Calculated properties

| Formula | Symmetry | System | lab value | Functional | Remark | Result |
|---|---|---|---|---|---|---|
| tetragonal Hf4NbN4 | I4/m | - | - | PET-MAD-S 1.6 (machine-learned potential) | without LO-TO splitting | highest Γ-point phonon frequency 534 cm-1 |
| ErNiSb | F-43m | on the lattice of ErNiBi | - | PBEsol | - | B_0 68 GPa |
| cubic TiFe4In | F-43m | +1.6% biaxial strain in the (111) plane | - | LDA | doubtful | net spin moment 0.93 μB per atom |
| CO2 | Pa-3 | +3% uniaxial strain along [110] | unstrained CO2 (cubic, Pa-3): density 1.56 g/cm³ (194 K) | HSE06+D3 | - | theoretical density 1.580 g/cc; nearest-neighbor distance averaged over all atoms 1.162 Å; shortest O–neighbor distance in the first coordination shell 1.162 Å; maximum distance from O to its first-shell neighbors 1.163 Å |